DFT results

| Compound | Symmetry | System | Functional | d_NN(Te), bulk, q = +1 [Å] | Löwdin charge of Te in the bulk, charge state +1 [e] |
|---|---|---|---|---|---|
| InP | F-43m | Te on P's site at the P core of the 30° Shockley partial, Burgers vector 1/6⟨112⟩, line along ⟨110⟩, glide plane (111), core structure: glide set, with its core atoms paired along the line, one defect per 16.7 Å of line | r2SCAN meta-GGA | 2.86 | 0.07 |
| GaAs | F-43m | Te on As's site at the As core of the Frank partial of vacancy type, Burgers vector 1/3⟨111⟩, line along ⟨110⟩, fault plane (111), lowest core structure found, one defect per 16.0 Å of line | r2SCAN meta-GGA | 2.68 | 0.30 |